Relaxed structures from a DFT study of an O vacancy near the interface of Al2O3 on Al0.25Ga0.75N(0001)

They can include metastable forms and reference structures, such as a clean host or a free molecule. Learned potentials proposed many of the starting structures, and made any amorphous part.

A reaction's end (Al71Ga56H5N75O78, charge +1), relaxed in r2SCAN:
285
Lattice="11.4785 0 0 -0.4415 11.47 0 -0.3357 -0.4538 23.5157" pbc="T T T"
N 3.481 0.894 0.004
N 5.571 3.191 0.029
N 0.792 10.091 0.046
N 8.712 2.404 0.139
N 2.524 4.012 0.111
N 10.939 4.8 0.11
N 7.84 5.513 0.06
N 0.346 1.69 0.183
N 4.716 6.322 0.179
N 3.96 9.326 0.233
N 6.523 0.169 0.315
N 1.728 7.087 0.269
N 10.023 7.849 0.313
N 6.909 8.601 0.313
N 9.092 10.918 0.298
Al 5.163 1.472 0.724
Ga 2.171 2.188 0.717
Ga 10.465 3.01 0.746
Ga 7.344 3.725 0.683
Ga 2.553 10.632 0.749
Ga 4.313 4.474 0.758
Ga 1.211 5.259 0.802
Ga 9.569 6.004 0.817
Ga 6.531 6.737 0.834
Al 3.474 7.581 0.844
Ga 0.346 8.355 0.844
Ga 10.941 11.346 0.786
Al 8.274 0.725 0.873
Ga 8.694 9.112 0.943
Al 5.64 9.866 0.907
N 5.162 1.402 2.666
N 2.145 2.174 2.69
N 10.506 2.974 2.696
N 7.391 3.733 2.679
N 4.307 4.503 2.714
N 3.39 7.566 2.727
N 2.544 10.671 2.707
N 10.936 11.376 2.731
N 8.231 0.686 2.752
N 1.231 5.309 2.751
N 9.604 6.019 2.765
N 6.512 6.796 2.763
N 0.384 8.31 2.783
N 8.723 9.098 2.841
N 5.643 9.905 2.773
Al 3.434 0.937 3.331
Ga 0.357 1.702 3.346
Ga 5.629 3.203 3.316
Ga 2.54 3.98 3.338
Al 6.494 0.199 3.351
Ga 8.727 2.479 3.351
Ga 10.944 4.748 3.379
Ga 7.829 5.5 3.373
Ga 4.736 6.287 3.367
Al 1.673 7.049 3.372
Ga 10.067 7.808 3.396
Ga 6.942 8.587 3.418
Ga 3.852 9.369 3.361
Ga 0.797 10.121 3.388
Ga 9.158 10.905 3.403
N 6.517 0.186 5.246
N 3.4 0.898 5.247
N 0.308 1.724 5.304
N 8.779 2.48 5.308
N 5.639 3.219 5.273
N 2.54 3.979 5.29
N 10.924 4.707 5.337
N 7.808 5.546 5.319
N 4.787 6.318 5.316
N 1.66 7.039 5.269
N 10.032 7.84 5.34
N 3.831 9.39 5.305
N 0.821 10.13 5.334
N 9.168 10.845 5.349
N 6.983 8.566 5.363
Ga 8.281 0.686 5.929
Ga 5.169 1.436 5.902
Ga 2.094 2.194 5.939
Al 10.501 2.959 5.944
Ga 7.41 3.733 5.919
Ga 4.315 4.507 5.892
Ga 1.22 5.257 5.947
Ga 9.605 6.026 5.925
Al 6.525 6.808 5.914
Ga 3.421 7.583 5.921
Ga 0.346 8.331 5.937
Al 8.731 9.09 5.934
Ga 5.627 9.874 5.918
Al 2.544 10.637 5.925
Ga 11.387 -0.078 5.959
N 4.271 4.496 7.832
N 6.532 6.808 7.8
N 8.752 9.1 7.828
N 2.566 10.609 7.825
N -0.057 -0.049 7.917
N 8.285 0.709 7.886
N 5.16 1.449 7.852
N 2.059 2.23 7.919
N 10.499 2.904 7.855
N 7.439 3.699 7.87
N 1.253 5.226 7.923
N 9.619 6.012 7.865
N 3.431 7.624 7.871
N 0.349 8.317 7.884
N 5.583 9.877 7.866
Ga 5.629 3.237 8.441
Ga 4.756 6.299 8.414
Ga 6.961 8.619 8.44
Ga 6.502 0.195 8.5
Ga 3.396 0.924 8.507
Al 0.332 1.69 8.538
Al 8.75 2.45 8.463
Al 2.574 3.97 8.477
Ga 10.91 4.718 8.501
Ga 7.84 5.523 8.464
Ga 1.678 7.053 8.506
Ga 10.059 7.795 8.501
Al 3.854 9.379 8.471
Ga 0.808 10.097 8.533
Ga 9.195 10.888 8.497
N 8.782 2.468 10.348
N 4.766 6.278 10.335
N 5.609 3.272 10.381
N 2.657 3.98 10.39
N 7.814 5.535 10.414
N 10.065 7.76 10.448
N 6.939 8.695 10.378
N 3.856 9.413 10.37
N 9.216 10.887 10.445
N 6.465 0.206 10.464
N 3.373 0.89 10.48
N 0.308 1.682 10.49
N 10.882 4.694 10.475
N 1.694 7.028 10.484
N 0.851 10.046 10.5
Ga 7.412 3.715 10.919
Ga 1.238 5.198 10.89
Ga 5.129 1.514 11.026
Al 10.464 2.928 11.042
Al 4.387 4.562 10.986
Ga 6.503 6.86 10.95
Ga 3.495 7.596 10.973
Ga 8.751 9.109 10.986
Al 5.597 9.909 10.984
Ga 8.283 0.687 11.062
Ga 2.09 2.227 11.058
Ga 0.341 8.257 11.136
Al 2.554 10.6 11.106
Ga -0.057 -0.181 11.178
Ga 9.547 6.006 11.152
H 8.315 0.704 12.598
O 1.168 4.987 12.725
O 6.586 7.319 12.728
O 5.336 9.905 12.727
O 7.356 3.369 12.758
O 4.749 4.76 12.752
O 3.868 7.465 12.786
O 9.07 8.96 12.814
O 4.753 2.015 12.857
O 10.423 2.965 12.871
O 2.591 10.789 12.904
O 1.887 2.42 12.987
O 9.018 6.102 12.989
O 0.234 7.878 13.047
O -0.24 10.729 12.989
Al 8.165 7.633 13.521
Al 5.711 3.384 13.624
Al 8.779 2.828 13.746
Al 0.534 3.546 13.66
Al 5.306 8.295 13.674
Al 3.978 6.014 13.806
Al 0.84 6.374 13.779
Al 4.169 10.751 13.823
Al 10.584 9.197 13.922
Al 3.335 2.171 13.983
Al 1.155 11.153 14.179
O 8.702 1.26 14.633
O -0.361 5.375 14.611
O 2.4 6.165 14.67
O 6.965 8.541 14.73
O 5.566 0.385 14.824
O 4.154 3.551 14.843
Al 9.338 5.684 14.766
O 4.223 9.307 14.851
O 3.124 0.69 14.992
O 5.071 6.765 14.953
O 9.567 7.593 14.991
O 0.462 0.804 15.054
O 6.698 2.893 15.09
O 9.062 3.924 15.059
O 0.766 9.649 15.125
O 9.495 10.185 15.108
Al 10.192 0.438 15.251
Al 7.063 1.066 15.444
O 0.864 3.359 15.4
O 7.532 5.799 15.459
Al 8.024 9.521 15.804
Al 6.536 7.167 15.911
Al 7.524 4.106 16.176
Al -0.124 4.734 16.328
Al 4.532 0.767 16.353
Al 2.346 6.338 16.439
O 7.261 10.955 16.421
Al 0.562 1.929 16.548
Al 3.966 9.078 16.532
Al 4.365 3.872 16.583
O 10.327 1.267 16.777
O 9.728 5.683 16.825
O 2.517 8.091 16.753
Al 0.969 9.109 16.776
O 0.734 6.125 16.912
Al 9.639 7.459 16.901
O 6.174 1.322 17.047
O 7.947 8.138 16.966
O 3.83 2.276 17.128
O 5.948 4.444 17.212
O 5.389 8.06 17.18
O 3.297 5.13 17.311
O 10.785 8.772 17.298
O 3.95 10.675 17.303
O -0.212 3.401 17.549
H 6.104 8.613 17.562
O 8.487 3.686 17.681
Al 7.178 0.261 17.947
Al 9.623 2.37 17.949
O 1.514 1.326 17.996
O 1.562 9.807 18.354
O 8.503 1.091 18.637
Al 9.081 5.236 18.554
Al 3.25 2.241 18.799
O 9.715 7.127 18.869
Al 5.896 4.57 19.027
Al 10.239 9.175 18.988
Al 1.493 -0.09 19.095
O 5.906 10.704 19.109
O 2.1 3.605 19.207
Al 2.945 5.231 19.236
O 8.624 9.944 19.24
Al 4.093 10.599 19.225
O -0.667 10.896 19.175
Al 0.274 3.363 19.333
O 4.69 5.969 19.335
O 3.749 8.751 19.288
O 1.698 6.566 19.364
Al 5.167 7.661 19.414
O 3.396 0.539 19.474
O 10.562 2.049 19.489
O 4.772 3.235 19.513
O 10.641 4.843 19.486
Al 1.946 8.369 19.516
Al 9.829 0.378 19.57
O 7.523 5.163 19.569
Al -0.178 6.569 19.684
Al 7.027 9.417 19.676
O 0.121 8.424 19.953
O 1.571 -0.347 21.004
O 6.695 1.993 21.196
O 0.537 3.535 21.216
O 3.046 5.054 21.168
O 3.987 10.561 21.2
O 9.25 0.51 21.282
O 2.057 8.586 21.342
O 3.396 2.22 21.417
Al 5.213 2.854 21.402
O 5.797 4.672 21.425
O 10.785 6.284 21.447
Al 3.166 0.396 21.538
O 8.914 3.771 21.46
Al 7.579 5.048 21.512
O 4.921 7.587 21.465
O 7.19 9.59 21.466
O 7.959 6.888 21.572
O 10 9.19 21.601
Al 0.463 9.513 21.616
Al 2.229 3.568 21.745
Al 10.578 4.461 21.712
Al 8.31 2.034 21.759
Al 4.479 5.792 21.842
Al 3.662 8.968 21.898
Al 9.612 7.463 22.002
Al 6.653 8.012 22.015
Al 8.705 10.371 21.987
H 0.005 1.219 22.677
H 6.198 -0.306 22.804
H 1.362 6.653 22.763

A reaction's end (Al71Ga56H5N75O78, charge +1), relaxed in r2SCAN:
285
Lattice="11.4785 0 0 -0.4415 11.47 0 -0.3357 -0.4538 23.5157" pbc="T T T"
N 3.485 0.894 0.005
N 5.577 3.185 0.026
N 7.856 5.517 0.007
N 0.795 10.091 0.043
N 8.723 2.396 0.139
N 2.53 4.009 0.109
N 10.953 4.795 0.101
N 0.353 1.686 0.179
N 4.716 6.313 0.165
N 3.957 9.333 0.232
N 6.529 0.165 0.306
N 1.733 7.086 0.264
N 10.018 7.843 0.297
N 6.933 8.594 0.264
N 9.095 10.915 0.282
Al 5.165 1.466 0.724
Ga 2.177 2.187 0.717
Ga 10.478 3.005 0.745
Ga 7.348 3.71 0.677
Ga 2.561 10.631 0.75
Ga 4.318 4.476 0.75
Ga 1.223 5.256 0.802
Ga 9.585 5.992 0.803
Ga 6.524 6.738 0.8
Al 3.483 7.582 0.835
Ga 0.36 8.357 0.847
Ga 10.945 11.346 0.78
Al 8.28 0.718 0.871
Ga 8.695 9.116 0.928
Al 5.644 9.857 0.893
N 8.236 0.683 2.746
N 5.168 1.398 2.663
N 2.148 2.172 2.688
N 10.511 2.973 2.693
N 7.397 3.735 2.665
N 4.312 4.499 2.708
N 1.235 5.308 2.749
N 9.606 6.016 2.746
N 6.52 6.793 2.732
N 3.394 7.564 2.719
N 2.546 10.67 2.708
N 10.938 11.374 2.725
N 0.385 8.307 2.778
N 8.727 9.095 2.825
N 5.653 9.898 2.759
Al 6.498 0.192 3.346
Al 3.438 0.935 3.331
Ga 0.361 1.699 3.347
Ga 8.732 2.477 3.347
Ga 5.633 3.201 3.312
Ga 2.545 3.978 3.338
Ga 10.948 4.747 3.377
Ga 7.832 5.501 3.364
Ga 4.743 6.285 3.356
Al 1.679 7.047 3.37
Ga 10.068 7.805 3.391
Ga 6.948 8.581 3.41
Ga 3.857 9.366 3.355
Ga 0.799 10.121 3.388
Ga 9.162 10.902 3.401
N 6.519 0.182 5.24
N 3.402 0.897 5.246
N 0.31 1.723 5.303
N 8.78 2.478 5.302
N 5.644 3.217 5.267
N 2.542 3.978 5.288
N 10.925 4.707 5.332
N 7.81 5.545 5.308
N 4.792 6.317 5.306
N 1.662 7.038 5.265
N 10.033 7.837 5.332
N 3.835 9.388 5.298
N 0.822 10.129 5.332
N 9.17 10.842 5.345
N 6.987 8.562 5.353
Ga 8.282 0.684 5.929
Ga 5.172 1.433 5.901
Ga 2.096 2.193 5.941
Al 10.502 2.958 5.944
Ga 7.413 3.732 5.918
Ga 4.318 4.507 5.89
Ga 1.221 5.256 5.947
Ga 9.606 6.024 5.925
Al 6.528 6.806 5.911
Ga 3.425 7.582 5.918
Ga 0.347 8.329 5.938
Al 8.733 9.087 5.933
Ga 5.629 9.871 5.917
Al 2.547 10.635 5.925
Ga 11.388 -0.08 5.962
N 4.271 4.495 7.829
N 6.534 6.807 7.796
N 8.753 9.098 7.825
N 2.566 10.608 7.823
N -0.057 -0.05 7.918
N 8.285 0.707 7.885
N 5.16 1.447 7.85
N 2.058 2.228 7.919
N 10.498 2.904 7.854
N 7.44 3.699 7.868
N 1.251 5.226 7.921
N 9.618 6.012 7.863
N 3.431 7.623 7.867
N 0.348 8.317 7.884
N 5.584 9.876 7.862
Ga 5.629 3.236 8.441
Ga 4.758 6.299 8.414
Ga 6.962 8.618 8.442
Ga 6.502 0.193 8.504
Ga 3.396 0.922 8.511
Al 0.331 1.69 8.541
Al 8.75 2.449 8.466
Al 2.573 3.97 8.477
Ga 10.908 4.719 8.505
Ga 7.84 5.523 8.469
Ga 1.678 7.052 8.508
Ga 10.058 7.794 8.507
Al 3.855 9.378 8.473
Ga 0.809 10.096 8.538
Ga 9.194 10.885 8.501
N 4.766 6.279 10.332
N 8.778 2.466 10.351
N 5.607 3.27 10.378
N 2.653 3.981 10.389
N 7.812 5.535 10.417
N 6.938 8.696 10.376
N 3.854 9.413 10.371
N 9.215 10.884 10.447
N 6.461 0.203 10.467
N 3.371 0.889 10.483
N 0.305 1.683 10.493
N 10.877 4.696 10.479
N 1.691 7.028 10.482
N 10.062 7.76 10.454
N 0.851 10.046 10.504
Ga 7.408 3.715 10.923
Ga 1.235 5.199 10.894
Ga 5.127 1.514 11.033
Al 10.459 2.93 11.047
Al 4.384 4.562 10.984
Ga 6.502 6.862 10.956
Ga 3.493 7.595 10.976
Ga 8.747 9.108 10.999
Al 5.596 9.904 10.993
Ga 8.28 0.683 11.068
Ga 2.088 2.228 11.061
Ga 0.34 8.258 11.145
Al 2.554 10.599 11.117
Ga -0.06 -0.182 11.183
Ga 9.541 6.009 11.168
H 8.314 0.69 12.603
O 4.742 4.761 12.744
O 1.162 4.99 12.729
O 6.592 7.333 12.725
O 5.337 9.891 12.734
O 7.348 3.374 12.762
O 3.858 7.464 12.784
O 9.063 8.96 12.825
O 4.746 2.027 12.856
O 10.415 2.978 12.877
O 2.594 10.786 12.917
O 1.882 2.421 12.988
O 9.003 6.106 13.004
O -0.246 10.729 12.992
O 0.233 7.88 13.051
Al 5.699 3.396 13.626
Al 8.148 7.644 13.551
Al 0.532 3.546 13.661
Al 5.31 8.273 13.695
Al 8.772 2.851 13.756
Al 3.977 6.013 13.806
Al 0.841 6.379 13.786
Al 4.174 10.72 13.836
Al 10.572 9.199 13.938
Al 3.33 2.17 13.989
Al 1.144 11.16 14.189
O 8.686 1.283 14.631
O -0.361 5.386 14.624
O 2.4 6.165 14.676
O 5.543 0.396 14.821
O 4.146 3.559 14.844
Al 9.335 5.702 14.777
O 6.958 8.547 14.759
O 5.099 6.75 14.914
O 4.236 9.291 14.873
O 3.091 0.703 15.008
O 9.582 7.596 14.989
O 0.434 0.806 15.053
O 6.684 2.921 15.101
O 9.043 3.951 15.072
O 0.739 9.657 15.133
O 9.471 10.185 15.125
Al 10.163 0.44 15.256
Al 7.04 1.088 15.444
O 0.857 3.357 15.401
O 7.536 5.851 15.537
Al 7.986 9.545 15.838
Al 6.49 7.219 16.006
Al 7.509 4.14 16.189
Al -0.11 4.736 16.332
Al 4.508 0.755 16.354
Al 2.362 6.346 16.446
O 7.258 11.008 16.415
Al 0.546 1.927 16.543
Al 4.371 3.872 16.586
Al 4.023 9.021 16.566
O 10.31 1.266 16.785
O 2.5 8.099 16.753
Al 0.982 9.115 16.778
O 9.758 5.706 16.855
O 0.765 6.092 16.947
Al 9.621 7.479 16.873
O 6.145 1.34 17.048
O 7.977 8.181 16.999
O 3.817 2.28 17.124
O 5.948 4.441 17.242
O 5.3 7.932 17.219
O 3.315 5.136 17.32
O 10.808 8.727 17.323
O 3.946 10.662 17.298
O -0.226 3.4 17.547
O 8.484 3.706 17.697
Al 7.152 0.281 17.944
O 1.5 1.341 18.002
Al 9.61 2.374 17.951
O 1.56 9.817 18.364
O 8.482 1.103 18.645
Al 9.115 5.229 18.552
Al 3.247 2.245 18.791
Al 5.883 4.58 19.049
O 9.67 7.104 18.955
Al 5.202 7.68 19.002
Al 10.254 9.188 18.985
Al 1.5 -0.078 19.094
O 5.902 10.713 19.109
O 2.105 3.611 19.204
Al 2.955 5.24 19.232
O 8.641 9.958 19.243
Al 4.091 10.591 19.206
O -0.658 10.904 19.169
Al 0.287 3.341 19.322
O 3.761 8.753 19.281
O 4.705 5.991 19.357
O 1.709 6.573 19.372
Al 9.822 0.372 19.549
O 3.394 0.543 19.469
O 10.553 2.046 19.486
O 4.769 3.233 19.52
O 10.664 4.833 19.504
Al 1.965 8.374 19.507
O 7.543 5.165 19.621
Al 7.023 9.404 19.598
Al -0.155 6.566 19.675
O 0.121 8.42 19.953
H 7.991 6.929 20.428
O 1.569 -0.325 21.008
O 6.737 2.102 21.198
O 0.552 3.5 21.214
O 3.04 5.056 21.163
O 3.989 10.57 21.2
O 9.263 0.506 21.273
O 2.056 8.604 21.335
O 3.404 2.217 21.424
Al 5.195 2.859 21.4
O 5.769 4.673 21.422
O 7.997 6.933 21.424
O 7.191 9.611 21.419
Al 3.172 0.396 21.536
O 8.964 3.728 21.46
Al 7.55 4.86 21.54
O 10.824 6.275 21.453
O 4.884 7.607 21.548
O 10.018 9.211 21.596
Al 0.487 9.537 21.609
Al 2.238 3.567 21.742
Al 10.612 4.447 21.699
Al 8.348 2.008 21.761
Al 4.468 5.837 21.803
Al 3.668 8.963 21.88
Al 9.727 7.501 22.01
Al 6.558 8.084 21.957
Al 8.7 10.371 21.969
H 0.018 1.218 22.672
H 6.196 -0.312 22.795
H 1.369 6.651 22.759

A reaction's end (Al71Ga56H5N75O78, charge +1), relaxed in r2SCAN:
285
Lattice="11.4785 0 0 -0.4415 11.47 0 -0.3357 -0.4538 23.5157" pbc="T T T"
N 3.484 0.895 0.003
N 5.573 3.19 0.026
N 0.794 10.092 0.04
N 8.717 2.403 0.137
N 2.528 4.011 0.12
N 10.947 4.799 0.1
N 7.844 5.511 0.059
N 0.35 1.689 0.181
N 4.721 6.322 0.167
N 3.96 9.329 0.233
N 6.526 0.169 0.31
N 1.733 7.087 0.265
N 10.028 7.848 0.305
N 6.915 8.603 0.297
N 9.094 10.915 0.287
Al 5.166 1.47 0.723
Ga 2.173 2.185 0.72
Ga 10.47 3.011 0.741
Ga 7.349 3.723 0.681
Ga 2.555 10.631 0.746
Ga 4.32 4.48 0.756
Ga 1.213 5.261 0.803
Ga 9.576 6.003 0.809
Ga 6.534 6.742 0.823
Al 3.481 7.581 0.837
Ga 0.349 8.355 0.839
Ga 10.941 11.345 0.779
Al 8.278 0.723 0.867
Ga 8.696 9.109 0.933
Al 5.645 9.864 0.9
N 8.235 0.684 2.747
N 5.166 1.401 2.665
N 2.148 2.173 2.691
N 10.51 2.974 2.693
N 7.394 3.732 2.677
N 4.312 4.502 2.712
N 3.394 7.565 2.723
N 2.546 10.671 2.705
N 10.939 11.375 2.727
N 1.234 5.309 2.751
N 9.608 6.018 2.759
N 6.516 6.796 2.756
N 0.388 8.309 2.779
N 8.726 9.097 2.834
N 5.647 9.904 2.769
Al 6.498 0.197 3.347
Al 3.438 0.936 3.33
Ga 0.359 1.7 3.343
Ga 8.73 2.478 3.347
Ga 5.633 3.202 3.315
Ga 2.544 3.98 3.336
Ga 10.947 4.747 3.377
Ga 7.832 5.5 3.367
Ga 4.741 6.288 3.364
Al 1.677 7.049 3.369
Ga 10.07 7.807 3.391
Ga 6.946 8.586 3.413
Ga 3.856 9.368 3.357
Ga 0.799 10.12 3.384
Ga 9.161 10.903 3.398
N 6.52 0.184 5.244
N 3.404 0.897 5.248
N 0.312 1.723 5.303
N 8.782 2.478 5.306
N 5.642 3.217 5.273
N 2.544 3.978 5.29
N 10.927 4.706 5.336
N 7.811 5.545 5.315
N 4.79 6.317 5.314
N 1.664 7.038 5.267
N 10.035 7.839 5.337
N 3.834 9.388 5.302
N 0.824 10.129 5.332
N 9.171 10.844 5.346
N 6.986 8.565 5.359
Ga 8.283 0.685 5.927
Ga 5.173 1.433 5.902
Ga 2.098 2.192 5.938
Al 10.504 2.958 5.941
Ga 7.414 3.732 5.915
Ga 4.318 4.507 5.892
Ga 1.223 5.256 5.945
Ga 9.607 6.025 5.921
Al 6.528 6.807 5.911
Ga 3.424 7.583 5.921
Ga 0.349 8.33 5.935
Al 8.734 9.088 5.93
Ga 5.63 9.872 5.917
Al 2.548 10.635 5.925
Ga 11.39 -0.08 5.957
N 4.274 4.494 7.833
N 6.535 6.807 7.799
N 8.754 9.099 7.826
N 2.57 10.607 7.826
N -0.054 -0.051 7.916
N 8.286 0.707 7.885
N 5.164 1.446 7.855
N 2.063 2.227 7.92
N 10.501 2.902 7.853
N 7.441 3.698 7.868
N 1.256 5.225 7.923
N 9.621 6.011 7.862
N 3.433 7.623 7.873
N 0.353 8.316 7.885
N 5.585 9.875 7.866
Ga 5.633 3.235 8.441
Ga 4.76 6.299 8.414
Ga 6.963 8.618 8.44
Ga 6.505 0.191 8.505
Ga 3.401 0.921 8.51
Al 0.335 1.689 8.535
Al 8.752 2.449 8.461
Al 2.577 3.969 8.476
Ga 10.911 4.717 8.497
Ga 7.842 5.521 8.462
Ga 1.681 7.05 8.508
Ga 10.061 7.794 8.498
Al 3.857 9.377 8.476
Ga 0.812 10.096 8.534
Ga 9.197 10.886 8.494
N 8.782 2.466 10.347
N 4.769 6.278 10.336
N 5.613 3.268 10.382
N 2.658 3.978 10.392
N 7.816 5.533 10.412
N 10.066 7.76 10.446
N 6.941 8.694 10.378
N 3.857 9.409 10.378
N 9.219 10.886 10.442
N 6.467 0.199 10.473
N 3.379 0.885 10.487
N 0.312 1.683 10.488
N 10.881 4.692 10.471
N 1.694 7.023 10.489
N 0.857 10.046 10.503
Ga 7.415 3.714 10.92
Ga 1.236 5.192 10.89
Ga 5.135 1.512 11.034
Al 10.464 2.927 11.037
Al 4.39 4.56 10.983
Ga 6.508 6.859 10.951
Ga 3.497 7.591 10.981
Ga 8.752 9.109 10.984
Al 5.598 9.902 10.997
Ga 8.287 0.684 11.063
Ga 2.096 2.223 11.053
Ga 0.341 8.258 11.135
Al 2.559 10.596 11.12
Ga -0.056 -0.18 11.173
Ga 9.548 6.006 11.151
H 8.328 0.703 12.599
O 4.747 4.76 12.746
O 1.146 4.97 12.728
O 6.6 7.321 12.726
O 5.332 9.88 12.743
O 7.362 3.377 12.764
O 3.865 7.456 12.796
O 9.069 8.969 12.813
O 4.763 2.023 12.863
O 10.426 2.958 12.868
O 2.6 10.78 12.926
O 1.898 2.402 12.987
O 9.024 6.109 12.987
O 0.227 7.886 13.046
O -0.241 10.739 12.984
Al 8.171 7.643 13.527
Al 5.716 3.396 13.624
Al 0.545 3.508 13.649
Al 8.786 2.832 13.747
Al 5.316 8.265 13.688
Al 3.972 6 13.814
Al 0.823 6.372 13.763
Al 4.176 10.71 13.849
Al 10.577 9.214 13.921
Al 3.348 2.167 13.989
Al 1.146 11.171 14.18
O 8.688 1.269 14.634
O -0.369 5.424 14.64
O 2.38 6.169 14.666
O 6.951 8.546 14.743
O 5.547 0.383 14.829
O 4.147 3.57 14.841
Al 9.329 5.695 14.765
O 5.106 6.736 14.929
O 4.25 9.275 14.902
O 3.101 0.705 15.016
O 0.437 0.814 15.046
O 9.537 7.601 14.998
O 6.688 2.904 15.101
O 9.076 3.927 15.063
O 0.741 9.669 15.122
O 9.473 10.184 15.111
Al 10.169 0.436 15.258
Al 7.048 1.071 15.449
O 0.837 3.36 15.393
O 7.534 5.795 15.457
Al 8 9.527 15.827
Al 6.569 7.179 15.939
Al 7.529 4.111 16.183
Al -0.166 4.715 16.324
Al 4.518 0.765 16.363
Al 2.272 6.331 16.428
O 7.259 10.98 16.42
Al 0.545 1.925 16.548
Al 4.38 3.887 16.579
Al 3.929 9.045 16.579
O 2.446 8.086 16.739
O 10.315 1.248 16.79
O 9.704 5.687 16.836
Al 0.933 9.143 16.777
Al 9.604 7.461 16.915
O 0.715 6.045 16.994
O 7.902 8.127 16.975
O 6.156 1.324 17.053
O 3.826 2.299 17.127
H 4.64 6.858 17.135
O 5.954 4.461 17.231
O 5.167 7.687 17.246
O 3.371 5.235 17.278
O 10.762 8.771 17.295
O 3.957 10.658 17.305
O -0.238 3.384 17.542
O 8.483 3.681 17.685
Al 7.169 0.267 17.954
O 1.504 1.336 17.996
Al 9.617 2.364 17.956
O 1.553 9.824 18.344
O 8.492 1.099 18.647
Al 9.08 5.231 18.563
Al 3.263 2.257 18.806
O 9.709 7.129 18.875
Al 10.237 9.177 18.996
Al 1.491 -0.078 19.098
Al 5.903 4.565 19.057
O 5.906 10.714 19.116
O 2.109 3.636 19.154
O 8.623 9.949 19.211
Al 4.104 10.603 19.236
O -0.666 10.897 19.181
Al 0.282 3.361 19.318
Al 2.95 5.253 19.259
Al 5.204 7.679 19.294
O 3.749 8.757 19.252
O 4.697 5.972 19.369
O 1.712 6.581 19.373
O 3.4 0.546 19.464
O 10.563 2.048 19.493
O 4.776 3.231 19.518
O 10.646 4.84 19.485
Al 1.95 8.382 19.511
Al 9.824 0.376 19.567
O 7.532 5.159 19.577
Al 7.025 9.395 19.623
Al -0.169 6.569 19.67
O 0.128 8.426 19.942
O 1.573 -0.34 21.002
O 6.698 1.996 21.199
O 0.556 3.536 21.2
O 3.048 5.05 21.172
O 3.985 10.562 21.195
O 9.251 0.507 21.279
O 2.064 8.6 21.334
O 3.392 2.223 21.412
Al 5.217 2.854 21.415
O 5.803 4.67 21.419
O 10.793 6.286 21.437
O 7.197 9.583 21.431
Al 3.167 0.397 21.539
O 8.923 3.769 21.459
Al 7.586 5.048 21.519
O 4.918 7.6 21.477
O 7.962 6.884 21.571
O 10.002 9.189 21.585
Al 0.467 9.517 21.61
Al 10.588 4.46 21.697
Al 8.316 2.032 21.755
Al 2.234 3.57 21.763
Al 4.489 5.81 21.819
Al 3.674 8.962 21.895
Al 9.615 7.461 21.992
Al 6.648 8.016 21.989
Al 8.699 10.365 21.974
H 0.011 1.217 22.674
H 6.201 -0.306 22.799
H 1.364 6.65 22.76
